Task: estimate the HSE06 hybrid DFT result for a Ta substitutional on B (Ta_B) in cubic boron arsenide.
Answer: d_min(Ta–B), q = -1 2.12 Å, off-center displacement of Ta (charge state -1) 2.03 Å, d_min(Ta–B), q = -2 2.13 Å and off-center displacement of Ta (charge state -2) 2.09 Å